DFT results

the reaction WO(Cp)* → W(Cp)* + O* on W(110) was studied in harmonic transition-state theory on r2SCAN+rVV10//rev-vdW-DF2 (remark: the same calculation in rev-vdW-DF2 missed its lab check on barriers; the barrier may be too low, as DFT didn't follow the whole path), where its decadic logarithm of the forward rate coefficient in s⁻¹ at 200 °C equals 4.6, its decadic logarithm of the forward rate coefficient in s⁻¹ at 300 °C equals 6.1, its decadic logarithm of the forward rate coefficient in s⁻¹ at 400 °C equals 7.2 and its lg(k$_{rev}$/s⁻¹) at 300 °C, site-normalised, unit coverages equals 3.5.

Within harmonic transition-state theory on optB88-vdW//rev-vdW-DF2, SiH$_{3}$Cl* → SiH$_{2}$Cl* + H* on the Si-terminated CoSi$_{2}$(111) surface (remark: the same calculation in rev-vdW-DF2 missed its lab check on barriers; DFT didn't follow the whole path) is found to have a decadic logarithm of the forward rate coefficient in s⁻¹ at 200 °C of 8.8, a decadic logarithm of the forward rate coefficient in s⁻¹ at 300 °C of 9.5, a decadic logarithm of the forward rate coefficient in s⁻¹ at 400 °C of 10.0, a lg(k$_{rev}$/s⁻¹) at 300 °C, site-normalised, unit coverages of 2.8 and a log10 of the reaction probability per gas-surface collision at 300 °C of -2.6.

Within harmonic transition-state theory on r2SCAN+rVV10//rev-vdW-DF2, the dissociation step *Ni(PF$_{3}$)$_{2}$ → *Ni(PF$_{3}$) + *PF$_{3}$ on the (110) facet of NiAl terminated by both Al and Ni (remark: the same calculation in rev-vdW-DF2 missed its lab check on barriers) is found to have a decadic logarithm of the forward rate coefficient in s⁻¹ at 200 °C of 6.8, a decadic logarithm of the forward rate coefficient in s⁻¹ at 300 °C of 7.8, a decadic logarithm of the forward rate coefficient in s⁻¹ at 400 °C of 8.5 and a lg(k$_{rev}$/s⁻¹) at 300 °C, site-normalised, unit coverages of 10.6.

CH$_{3}$F* → CH$_{3}$* + F* on the Al-terminated RuAl(100) surface was studied in harmonic transition-state theory on rev-vdW-DF2 (remark: this method missed its lab check on barriers; a structure isn't fully relaxed), where its decadic logarithm of the forward rate coefficient in s⁻¹ at 200 °C equals 10.3, its decadic logarithm of the forward rate coefficient in s⁻¹ at 300 °C equals 10.8, its decadic logarithm of the forward rate coefficient in s⁻¹ at 400 °C equals 11.2, its lg(k$_{rev}$/s⁻¹) at 300 °C, site-normalised, unit coverages equals -13.7 and its log10 of the reaction probability per gas-surface collision at 300 °C equals -1.6.

Within harmonic transition-state theory on rev-vdW-DF2, the decomposition of adsorbed Si(CH$_{3}$)(OC(CH$_{3}$)(CHC(CH$_{3}$)(O))) to adsorbed SiOC(CH$_{3}$)(CHC(CH$_{3}$)(O)) and adsorbed CH$_{3}$ on Ir(111) (remark: this method missed its lab check on barriers) is found to have a decadic logarithm of the forward rate coefficient in s⁻¹ at 200 °C of 1.0, a decadic logarithm of the forward rate coefficient in s⁻¹ at 300 °C of 3.0, a decadic logarithm of the forward rate coefficient in s⁻¹ at 400 °C of 4.5 and a lg(k$_{rev}$/s⁻¹) at 300 °C, site-normalised, unit coverages of 8.5.

Within harmonic transition-state theory on optB88-vdW//rev-vdW-DF2, the reaction Ru(CO)2* → Ru(CO)* + CO* on Ru(10-15) (remark: the same calculation in rev-vdW-DF2 missed its lab check on barriers) is found to have a decadic logarithm of the forward rate coefficient in s⁻¹ at 200 °C of 12.1, a decadic logarithm of the forward rate coefficient in s⁻¹ at 300 °C of 12.2, a decadic logarithm of the forward rate coefficient in s⁻¹ at 400 °C of 12.2 and a lg(k$_{rev}$/s⁻¹) at 300 °C, site-normalised, unit coverages of 11.6.

the reaction EtCpH* → (EtCp)* + H* on Ni/Si-terminated NiSi(010) (axes b < a < c) (EtCpH: 1-ethylcyclopentadiene) was studied in harmonic transition-state theory on r2SCAN+rVV10//rev-vdW-DF2 (remark: the same calculation in rev-vdW-DF2 missed its lab check on barriers), where its decadic logarithm of the forward rate coefficient in s⁻¹ at 200 °C equals 4.3, its decadic logarithm of the forward rate coefficient in s⁻¹ at 300 °C equals 5.9, its decadic logarithm of the forward rate coefficient in s⁻¹ at 400 °C equals 7.1, its lg(k$_{rev}$/s⁻¹) at 300 °C, site-normalised, unit coverages equals 4.8 and its log10 of the reaction probability per gas-surface collision at 300 °C equals 0.0.

the reaction CH3OH* → CH3* + OH* on Al-terminated Al3Ta(110) was studied in harmonic transition-state theory on optB88-vdW//rev-vdW-DF2 (remark: the same calculation in rev-vdW-DF2 missed its lab check on barriers; a structure isn't fully relaxed; the program warned about an electronic state), where its decadic logarithm of the forward rate coefficient in s⁻¹ at 200 °C equals 6.3, its decadic logarithm of the forward rate coefficient in s⁻¹ at 300 °C equals 7.6, its decadic logarithm of the forward rate coefficient in s⁻¹ at 400 °C equals 8.6, its lg(k$_{rev}$/s⁻¹) at 300 °C, site-normalised, unit coverages equals -8.2 and its log10 of the reaction probability per gas-surface collision at 300 °C equals -2.3.

Within harmonic transition-state theory on r2SCAN+rVV10//rev-vdW-DF2, the decomposition of chemisorbed or physisorbed Ti(NH$_{3}$)I$_{4}$ to surface-bound Ti(NH$_{3}$)I$_{3}$ and I on N/Ti-terminated TiN(100) (remark: the same calculation in rev-vdW-DF2 missed its lab check on barriers) is found to have a decadic logarithm of the forward rate coefficient in s⁻¹ at 200 °C of 7.0, a decadic logarithm of the forward rate coefficient in s⁻¹ at 300 °C of 7.9, a decadic logarithm of the forward rate coefficient in s⁻¹ at 400 °C of 8.6 and a lg(k$_{rev}$/s⁻¹) at 300 °C, site-normalised, unit coverages of 9.4.

Within harmonic transition-state theory on r2SCAN+rVV10//rev-vdW-DF2, the reaction Ta(N(CH3)2)4N* → Ta(N(CH3)2)3N* + N(CH3)2* on N-terminated ε-TaN(10-11) (remark: the same calculation in rev-vdW-DF2 missed its lab check on barriers; no saddle, as the path falls straight to the products) is found to have a decadic logarithm of the forward rate coefficient in s⁻¹ at 200 °C of 12.7, a decadic logarithm of the forward rate coefficient in s⁻¹ at 300 °C of 12.9, a decadic logarithm of the forward rate coefficient in s⁻¹ at 400 °C of 12.9 and a lg(k$_{rev}$/s⁻¹) at 300 °C, site-normalised, unit coverages of -5.5.

the surface reaction MoF$_{5}$_ad → MoF$_{4}$_ad + F_ad on Si-terminated MoSi$_{2}$(112) (tetragonal phase) in the presence of 7.3 coadsorbed H per nm² (A = 1.24 nm²) was studied in harmonic transition-state theory on optB88-vdW//rev-vdW-DF2 (remark: the same calculation in rev-vdW-DF2 missed its lab check on clean surfaces' barriers; the surface itself rearranges; the layer rearranges into a higher form than its reference, and a lower one may exist; no saddle, as the path falls straight to the products; may be too fast, as any rise to the separated fragments isn't counted; further bonds break past the saddle), where its decadic logarithm of the forward rate coefficient in s⁻¹ at 200 °C equals 11.0, its decadic logarithm of the forward rate coefficient in s⁻¹ at 300 °C equals 11.2 and its decadic logarithm of the forward rate coefficient in s⁻¹ at 400 °C equals 11.4.

N(CH$_{3}$)$_{2}$ ligand loss from Al(N(CH$_{3}$)$_{2}$)Br* to give AlBr* and N(CH$_{3}$)$_{2}$* on the Al-terminated (110) surface of Al$_{3}$Ti was studied in harmonic transition-state theory on RPBE//rev-vdW-DF2, where its decadic logarithm of the forward rate coefficient in s⁻¹ at 200 °C equals 3.9, its decadic logarithm of the forward rate coefficient in s⁻¹ at 300 °C equals 5.5, its decadic logarithm of the forward rate coefficient in s⁻¹ at 400 °C equals 6.7 and its lg(k$_{rev}$/s⁻¹) at 300 °C, site-normalised, unit coverages equals 8.4.

Within harmonic transition-state theory on optB88-vdW//rev-vdW-DF2, CuI(ad) + Si(ad) → Cu(ad) + SiI(ad) on Cu(111) (remark: the same calculation in rev-vdW-DF2 missed its lab check on barriers; only an estimate, as no saddle converged) is found to have a log10 of the forward rate constant in s⁻¹ at 200 °C, per site at unit coverages of 9.5, a log10 of the forward rate constant in s⁻¹ at 300 °C, per site at unit coverages of 10.1, a log10 of the forward rate constant in s⁻¹ at 400 °C, per site at unit coverages of 10.6 and a lg(k$_{rev}$/s⁻¹) at 300 °C, site-normalised, unit coverages of 13.1.

the reaction between adsorbed Si$_{3}$H$_{8}$ and adsorbed F giving adsorbed SiH$_{3}$SiH$_{2}$SiH$_{2}$ and adsorbed HF on Si-terminated C49-TiSi$_{2}$(021) (indexed with a < c < b) was studied in harmonic transition-state theory on optB88-vdW//rev-vdW-DF2 (remark: the same calculation in rev-vdW-DF2 missed its lab check on barriers; an adsorbate has partly split; the surface itself rearranges; a lower path, on which other bonds change too, may exist; a much lower path may exist), where its log10 of the forward rate constant in s⁻¹ at 200 °C, per site at unit coverages equals -8.9, its log10 of the forward rate constant in s⁻¹ at 300 °C, per site at unit coverages equals -5.0 and its log10 of the forward rate constant in s⁻¹ at 400 °C, per site at unit coverages equals -2.3.

CH$_{3}$Cl* → CH$_{3}$* + Cl* on the Si-terminated NbSi$_{2}$(10$\bar{1}$2) surface was studied in harmonic transition-state theory on RPBE//rev-vdW-DF2 (remark: the reactant is unbound in this method, so this means little), where its decadic logarithm of the forward rate coefficient in s⁻¹ at 200 °C equals 6.6, its decadic logarithm of the forward rate coefficient in s⁻¹ at 300 °C equals 7.9 and its decadic logarithm of the forward rate coefficient in s⁻¹ at 400 °C equals 8.8.

the bond-scission step CH$_{3}$C(O)$_{2}$CHC(CH$_{3}$)O(a) → acac(a) + O(a) on the Mo(110) slab (acac: acetylacetonate) was studied in harmonic transition-state theory on optB88-vdW//rev-vdW-DF2 (remark: the same calculation in rev-vdW-DF2 missed its lab check on barriers), where its decadic logarithm of the forward rate coefficient in s⁻¹ at 200 °C equals 12.9, its decadic logarithm of the forward rate coefficient in s⁻¹ at 300 °C equals 12.9, its decadic logarithm of the forward rate coefficient in s⁻¹ at 400 °C equals 13.0 and its lg(k$_{rev}$/s⁻¹) at 300 °C, site-normalised, unit coverages equals 0.0.

the reaction Ir(cod)* → Ir* + cod* on Al/Ir-terminated IrAl(110) (cod: 1,5-cyclooctadiene) was studied in harmonic transition-state theory on optB88-vdW//rev-vdW-DF2 (remark: the same calculation in rev-vdW-DF2 missed its lab check on barriers; a much lower path may exist; DFT didn't follow the whole path), where its decadic logarithm of the forward rate coefficient in s⁻¹ at 200 °C equals -13.5, its decadic logarithm of the forward rate coefficient in s⁻¹ at 300 °C equals -8.9, its decadic logarithm of the forward rate coefficient in s⁻¹ at 400 °C equals -5.7 and its lg(k$_{rev}$/s⁻¹) at 300 °C, site-normalised, unit coverages equals 4.0.

the dissociation step Al(CH$_{3}$CH(CH$_{2}$)CH$_{3}$)3F(ad) → Al(CH$_{3}$CH(CH$_{2}$)CH$_{3}$)3(ad) + F(ad) on the Al/Rh-terminated RhAl(110) slab was studied in harmonic transition-state theory on RPBE//rev-vdW-DF2, where its decadic logarithm of the forward rate coefficient in s⁻¹ at 200 °C equals -1.6, its decadic logarithm of the forward rate coefficient in s⁻¹ at 300 °C equals 0.9, its decadic logarithm of the forward rate coefficient in s⁻¹ at 400 °C equals 2.6 and its lg(k$_{rev}$/s⁻¹) at 300 °C, site-normalised, unit coverages equals 5.0.

the reaction Al(CH3)ClF* → Al(CH3)F* + Cl* on Al-terminated γ-TiAl(110) was studied in harmonic transition-state theory on RPBE//rev-vdW-DF2, where its decadic logarithm of the forward rate coefficient in s⁻¹ at 200 °C equals 10.0, its decadic logarithm of the forward rate coefficient in s⁻¹ at 300 °C equals 10.5, its decadic logarithm of the forward rate coefficient in s⁻¹ at 400 °C equals 10.8, its lg(k$_{rev}$/s⁻¹) at 300 °C, site-normalised, unit coverages equals 11.6 and its log10 of the reaction probability per gas-surface collision at 300 °C equals 0.0.

the elementary step SiHOC(CH$_{3}$)(CHC(CH$_{3}$)(O))* → SiOC(CH$_{3}$)(CHC(CH$_{3}$)(O))* + H* over the Ni(111) slab was studied in harmonic transition-state theory on rev-vdW-DF2 (remark: this method missed its lab check on barriers), where its decadic logarithm of the forward rate coefficient in s⁻¹ at 200 °C equals 8.9, its decadic logarithm of the forward rate coefficient in s⁻¹ at 300 °C equals 9.7, its decadic logarithm of the forward rate coefficient in s⁻¹ at 400 °C equals 10.2 and its lg(k$_{rev}$/s⁻¹) at 300 °C, site-normalised, unit coverages equals 8.5.

Within harmonic transition-state theory on r2SCAN+rVV10//rev-vdW-DF2, the reaction SiClCH2CHCH2* → SiCH2CHCH2* + Cl* on Si-terminated MnP-type RhSi(011) (axes b < a < c) (remark: the same calculation in rev-vdW-DF2 missed its lab check on barriers) is found to have a decadic logarithm of the forward rate coefficient in s⁻¹ at 200 °C of 9.7, a decadic logarithm of the forward rate coefficient in s⁻¹ at 300 °C of 10.4, a decadic logarithm of the forward rate coefficient in s⁻¹ at 400 °C of 10.9 and a lg(k$_{rev}$/s⁻¹) at 300 °C, site-normalised, unit coverages of 9.0.

the reaction CHCHCHCCCHO* + O* → CCHCHCCCHO* + OH* on the Rh(211) surface was studied in harmonic transition-state theory on optB88-vdW//rev-vdW-DF2 (remark: the same calculation in rev-vdW-DF2 missed its lab check on barriers), where its log10 of the forward rate constant in s⁻¹ at 200 °C, per site at unit coverages equals 0.5, its log10 of the forward rate constant in s⁻¹ at 300 °C, per site at unit coverages equals 2.7, its log10 of the forward rate constant in s⁻¹ at 400 °C, per site at unit coverages equals 4.2 and its lg(k$_{rev}$/s⁻¹) at 300 °C, site-normalised, unit coverages equals -1.4.

Within harmonic transition-state theory on RPBE//rev-vdW-DF2, the dissociation of SiHCl* into SiCl* and H* on the Si-terminated TiSi(210) surface (lattice parameters b < c < a) is found to have a decadic logarithm of the forward rate coefficient in s⁻¹ at 200 °C of 8.0, a decadic logarithm of the forward rate coefficient in s⁻¹ at 300 °C of 9.0, a decadic logarithm of the forward rate coefficient in s⁻¹ at 400 °C of 9.7 and a lg(k$_{rev}$/s⁻¹) at 300 °C, site-normalised, unit coverages of 11.4.

the reaction W((CH3)3CN)2(N(CH3)2)* → W((CH3)3CN)(N(CH3)2)* + (CH3)3CN* on Si-terminated tetragonal WSi2(112) was studied in harmonic transition-state theory on rev-vdW-DF2 (remark: this method missed its lab check on barriers), where its decadic logarithm of the forward rate coefficient in s⁻¹ at 200 °C equals 1.5, its decadic logarithm of the forward rate coefficient in s⁻¹ at 300 °C equals 3.6, its decadic logarithm of the forward rate coefficient in s⁻¹ at 400 °C equals 5.1 and its lg(k$_{rev}$/s⁻¹) at 300 °C, site-normalised, unit coverages equals -2.8.

the surface step Mo(CO)(ads) → Mo(ads) + CO(ads) on Mo$_{3}$Si(110) with Si termination was studied in harmonic transition-state theory on optB88-vdW//rev-vdW-DF2 (remark: the same calculation in rev-vdW-DF2 missed its lab check on barriers; an earlier saddle may be higher), where its decadic logarithm of the forward rate coefficient in s⁻¹ at 200 °C equals 7.9, its decadic logarithm of the forward rate coefficient in s⁻¹ at 300 °C equals 8.6, its decadic logarithm of the forward rate coefficient in s⁻¹ at 400 °C equals 9.1 and its lg(k$_{rev}$/s⁻¹) at 300 °C, site-normalised, unit coverages equals 9.9.

Within harmonic transition-state theory on rev-vdW-DF2, CH$_{2}$NCH$_{2}$(ads) → CH$_{2}$NCH(ads) + H(ads) on Ni-terminated δ-Ni$_{2}$Si(100) (axes b < a < c) (remark: this method missed its lab check on barriers) is found to have a decadic logarithm of the forward rate coefficient in s⁻¹ at 200 °C of 5.7, a decadic logarithm of the forward rate coefficient in s⁻¹ at 300 °C of 7.0, a decadic logarithm of the forward rate coefficient in s⁻¹ at 400 °C of 8.0 and a lg(k$_{rev}$/s⁻¹) at 300 °C, site-normalised, unit coverages of 8.6.

the reaction Mo(N(CH3)2)2* → Mo(CH3NCH2)(N(CH3)2)* + H* on Mo/N-terminated β-Mo2N(001) was studied in harmonic transition-state theory on RPBE//rev-vdW-DF2 (remark: the barrier may be too low, as DFT didn't follow the whole path), where its decadic logarithm of the forward rate coefficient in s⁻¹ at 200 °C equals 7.5, its decadic logarithm of the forward rate coefficient in s⁻¹ at 300 °C equals 8.5, its decadic logarithm of the forward rate coefficient in s⁻¹ at 400 °C equals 9.2 and its lg(k$_{rev}$/s⁻¹) at 300 °C, site-normalised, unit coverages equals 5.2.

the decomposition of chemisorbed or physisorbed CHNH to surface-bound HCN and H on Si/Ti-terminated Ti$_{5}$Si$_{3}$(0001) was studied in harmonic transition-state theory on r2SCAN+rVV10//rev-vdW-DF2 (remark: the same calculation in rev-vdW-DF2 missed its lab check on barriers; run without spin, with rev-vdW-DF2's change with spin added; the program warned about an electronic state), where its decadic logarithm of the forward rate coefficient in s⁻¹ at 200 °C equals 6.3, its decadic logarithm of the forward rate coefficient in s⁻¹ at 300 °C equals 7.6, its decadic logarithm of the forward rate coefficient in s⁻¹ at 400 °C equals 8.4 and its lg(k$_{rev}$/s⁻¹) at 300 °C, site-normalised, unit coverages equals -9.2.

PH* + * → H* + P* on Co(0001), with * a surface site was studied in harmonic transition-state theory on rev-vdW-DF2 (remark: this method missed its lab check on barriers; the path may rise further; only an estimate, as no saddle converged), where its decadic logarithm of the forward rate coefficient in s⁻¹ at 200 °C equals 11.4, its decadic logarithm of the forward rate coefficient in s⁻¹ at 300 °C equals 11.8, its decadic logarithm of the forward rate coefficient in s⁻¹ at 400 °C equals 12.0 and its lg(k$_{rev}$/s⁻¹) at 300 °C, site-normalised, unit coverages equals 6.9.

Within harmonic transition-state theory on r2SCAN+rVV10//rev-vdW-DF2, NH$_{2}$N* → NH$_{2}$* + N* on the Hf/N-terminated HfN(100) surface (remark: the same calculation in rev-vdW-DF2 missed its lab check on barriers; the program warned about an electronic state) is found to have a decadic logarithm of the forward rate coefficient in s⁻¹ at 200 °C of 5.4, a decadic logarithm of the forward rate coefficient in s⁻¹ at 300 °C of 6.8, a decadic logarithm of the forward rate coefficient in s⁻¹ at 400 °C of 7.8 and a lg(k$_{rev}$/s⁻¹) at 300 °C, site-normalised, unit coverages of -4.8.

Within harmonic transition-state theory on RPBE//rev-vdW-DF2, PH* → H* + P* on Co/Si-terminated CoSi(100) is found to have a decadic logarithm of the forward rate coefficient in s⁻¹ at 200 °C of 13.0, a decadic logarithm of the forward rate coefficient in s⁻¹ at 300 °C of 13.0, a decadic logarithm of the forward rate coefficient in s⁻¹ at 400 °C of 13.1 and a lg(k$_{rev}$/s⁻¹) at 300 °C, site-normalised, unit coverages of 12.3.

Within harmonic transition-state theory on optB88-vdW//rev-vdW-DF2, SiHF$_{3}$* → SiF$_{3}$* + H* on the Si-terminated TaSi$_{2}$(10$\bar{1}$2) surface (remark: the same calculation in rev-vdW-DF2 missed its lab check on barriers; no saddle, as the path falls straight to the products) is found to have a decadic logarithm of the forward rate coefficient in s⁻¹ at 200 °C of 11.1, a decadic logarithm of the forward rate coefficient in s⁻¹ at 300 °C of 11.2, a decadic logarithm of the forward rate coefficient in s⁻¹ at 400 °C of 11.3, a lg(k$_{rev}$/s⁻¹) at 300 °C, site-normalised, unit coverages of 6.9 and a log10 of the reaction probability per gas-surface collision at 300 °C of -1.5.